According to HSE, the V_{O}^0 defect (site 3 of 9) in monoclinic aluminum oxide [Pm] (30-atom cell) has a mean radial displacement of the defect's first coordination shell (positive outward) of -0.090 Å and a largest displacement of a host atom of 0.423 Å.